Calculated properties

Formula	Space group	System	Theory	WF [eV]
PtCuGaAs	P3m1	(11-20) surface, 5.7 Å film	DFT-PBEsol	4.8